Calculated properties

According to ωB97X-D3(BJ), gaseous [(InH3)2]⁺ (doublet, in loosely held pieces, cation of: indium trihydride dimer) has a r(In-In) of 3.542 Å and a shortest d(In–H) of 1.675 Å.